DFT results

strontium zinc oxide (SrZnO₂) in Pnma, (101) surface by r2SCAN => surface energy per unit area 0.92 J m-2
(20-21) intermetallic TaPd₆Al surface in P6₃/mmc by r2SCAN => surface energy per unit area 1.96 J m-2
(001) LuHf₂Pt₃Sn₂Bi surface in Cmc2₁ by r2SCAN => surface energy per unit area 1.14 J m-2
barium iridium arsenide (BaIrAs₂) in Cmcm, (010) surface by r2SCAN => surface energy per unit area 0.56 J m-2
scandium zirconium sulfide (Sc₄Zr₉S₂₄) in C2/m, (010) surface by r2SCAN+rVV10 => surface energy per unit area 0.90 J m-2
thallium strontium oxide (Tl₄Sr₃O₅) in P2₁/m, (001) surface by r2SCAN => surface energy per unit area 0.07 J m-2
(01-18) intermetallic CoGaSn surface in R-3m, spin polarisation off by r2SCAN => surface energy per unit area 1.05 J m-2
(101) intermetallic Fe₉Ga surface in P4/m by r2SCAN => surface energy per unit area 2.40 J m-2
zirconium tin oxide (Zr₃SnO₈) in P-4m2, (201) surface by r2SCAN => surface energy per unit area 1.14 J m-2
(0001) Ir₁₁Pt₂HgSn₁₂Bi₂ surface in R-3m by r2SCAN => surface energy per unit area 0.30 J m-2
Sr3Mg3Al8 in Immm, (013) surface by r2SCAN => surface energy per unit area 0.83 J m-2
NbPtAl in Cmcm, (131) surface by r2SCAN => surface energy per unit area 2.27 J m-2
Hf2Ta4Rh7Sb7 in P1, (100) surface by r2SCAN (remark: may be polar) => surface energy per unit area 1.67 J m-2
sodium tantalum tungsten selenide (Na₈Ta₂WSe₁₂) in Cc, (310) surface by r2SCAN+rVV10 => surface energy per unit area 0.28 J m-2
LuBiSc2(BO3)4 in P1, (010) surface by r2SCAN => surface energy per unit area 0.86 J m-2
hafnium nitride (Hf₆N) in Pmma, (311) surface by r2SCAN => surface energy per unit area 2.09 J m-2